DFT results

DFT (r2SCAN) predicts that titanium solute at the Σ11[1-10](113) symmetrical tilt grain boundary in face-centered cubic aluminum (one solute atom per 0.93 nm²) (remark: not checked against measurements; may depend on the cell's size) has an energy change on moving the solute from a substitutional site in bulk Al to its most stable site on either fracture surface of -0.04 eV.